Calculated properties

Al_Hf-Al_Hf in monoclinic HfO2 (charge -1, spin 1/2, about C1 symmetry, nucleus: Hf with 7 O at 2.03 to 2.32 Å, 4.81 Å from the atom with the most spin) was studied in DFT-HSE06 (remark: this charge is never the stable one; the isotropic part lacks core polarization), where its ¹⁷⁷Hf principal hyperfine coupling constant (smallest in magnitude) equals 1.10 MHz, its ¹⁷⁷Hf HFC principal value A_ii (second largest in magnitude) equals 1.13 MHz and its largest-magnitude principal value of the ¹⁷⁷Hf hyperfine tensor equals 1.89 MHz.